Calculated properties

Calculations on the protonolysis reaction Al(C₂H₅)₂F(g) + HF(g) → Al(C₂H₅)F₂(g) + C₂H₆(g) with r2SCAN-D4//ωB97X-D3(BJ) (remark: the same calculation in ωB97M-V missed its lab check on activation energies) yield an activation enthalpy at 298 K (from separated reactants, singlet path) of -40.2 kJ/mol.
With ωB97M-V//ωB97X-D3(BJ), we obtain for gas-phase abstraction from PtCl₂(CO)₂ by GeH₃ to form PtCl(CO)₂ and GeH₃Cl (remark: this method missed its lab check on activation energies; strong spin-orbit coupling is left out) an activation enthalpy at 298 K (from separated reactants, doublet path) of -29.1 kJ/mol.